| formula | space group | method | shear modulus G [GPa] | Young's modulus E [GPa] | transverse contraction ratio | calculated density [g/cc] | bulk modulus [GPa] | universal anisotropy | experiment |
|---|---|---|---|---|---|---|---|---|---|
| BaEr2S4 | Pnma | r²SCAN | 37.0 | 93.8 | 0.27 | 5.65 | 66.9 | 0.08 | - |
| C5H9N3 | P2_1/c | r2SCAN+rVV10 | 9.3 | 23.2 | 0.25 | 1.48 | 14.8 | 2.0 | - |
| BaNiS2 | Cmcm | r²SCAN | 25.0 | 64.1 | 0.28 | 4.50 | 48.8 | 0.34 | BaNiS2 (tetragonal, P4/nmm): density = 4.94 g/cm³ (single crystal, directly measured density) |
| C6H13NO4 | P2/c | r2SCAN+rVV10 | 7.8 | 20.0 | 0.28 | 1.26 | 11.0 | 12 | - |